cubic barium oxide (Ba4O3) (space group P-43m, no. 215) (+1.2% (111) biaxial strain) was studied in r2SCAN, where its mean atomic volume equals 32.2 Å3/atom.